We ran r2SCAN+rVV10 on defect chalcopyrite CdIn2Te4 and found that its Bader partial charge averaged over Cd sites is 0.57 e, its Bader partial charge averaged over In sites is 0.81 e and its Bader partial charge averaged over Te sites is -0.55 e.
We ran r2SCAN+U on Mg3V4(PO4)6 in P-1, triclinic and found that its Bader partial charge averaged over Mg sites is 1.78 e, its Bader partial charge averaged over V sites is 2.04 e, its Bader partial charge averaged over P sites is 3.89 e and its Bader partial charge averaged over O sites is -1.54 e.